Calculated properties

compound	space group	system	theory	remark	result
dicobalt germanide	-	(100) surface slab, roughly 7 angstroms thick	PBEsol+DMFT	-	largest lasting magnetic moment of any d shell in the paramagnetic regime 0.945 μ_B; largest equal-time local magnetic moment of any d shell 1.581 μ_B; quasiparticle mass enhancement 2.093
CoAg₃Al₃	No. 160	-	r2SCAN	doubtful	spin polarization near the Fermi level -16.63 %
BaCu₆As₂	No. 123	point defect Ge_{As}, 1-in-8 replacement	rev-vdW-DF2	-	density of states N(E) averaged over approximately E_F ± 0.4 eV 0.316 states/eV per atom
Mo₁₂Ir₂PtAl	No. 25	neutral point defect Hᵢ, 32-site supercell	HSE06	-	density of states N(E) averaged over approximately E_F ± 0.4 eV 0.658 states/eV per atom